DFT results

Formula	Space group	System	Method	Mean N–Al distance over 3 neighbors of the defect N atom in a 72-site cell with one k-point [Å]
wurtzite AlN	P63mc	zirconium atom occupying an aluminum lattice site neighboring a nitrogen self-interstitial, charge -2, Cs symmetry	HSE06 at r2SCAN's lattice	1.979